Simulation summary

Al4CuMgO8 in F-43m, neutral O vacancy defect (next to 3 Al and 1 Mg), 28-atom supercell; DFT (PBEsol) (remark: doubtful); near-EF spin polarization -23.54 %; total magnetization of the cell 0.504 μ_B
RhCoAl2 in P4/mmm, (110) surface, 6.2 Å film; DFT (PBE) (remark: doubtful); near-EF spin polarization -12.73 %
α′-CoFe, (110)-oriented surface, 11.9 Å thick layer; DFT (r2SCAN) (remark: doubtful); near-EF spin polarization -30.28 %
Co4LaZn in P-6m2; DFT (PBEsol); near-EF spin polarization -62.74 %; highest spin moment of any atom 1.391 μ_B
L12 MnPt3 in Pm-3m, (111)-oriented surface, 11.2 Å thick layer; revPBE; near-EF spin polarization 7.61 %; highest spin moment of any atom 3.975 μ_B
FeMn in Pm-3m; DFT-LDA; near-EF spin polarization 45.38 %; highest spin moment of any atom 1.565 μ_B
B2 FeRh in Pm-3m, Mn substituting for Fe, 12.5% Mn; DFT (PBE); near-EF spin polarization -53.47 %; total magnetization of the cell 34.78 μ_B; highest spin moment of any atom 3.743 μ_B
Se2V, 2D sheet; DFT (PBEsol) (remark: doubtful: the average over energy may be far from the value at the Fermi level itself, and can even change the other way); near-EF spin polarization 0.30 %
Heusler Co2SnTi in Fm-3m; DFT (PBE) (remark: doubtful: the average over energy may be far from the value at the Fermi level itself, and can even change the other way); near-EF spin polarization 78.02 %
CrPtTe2 in P-3m1, (11-20)-oriented surface, 8.3 Å thick layer; WC (remark: doubtful); near-EF spin polarization 7.02 %
CrNbP in Pnma, (001)-oriented surface, 3.7 Å thick layer; DFT (PBE) (remark: doubtful: differences from other cells or methods may come from unequal k-meshes, smearings or other settings); near-EF spin polarization -20.00 %
ordered MnGa0.5Al0.5 in Pmmm, (110)-oriented surface, 8.7 Å thick layer; DFT (PBE) (remark: doubtful); near-EF spin polarization -46.30 %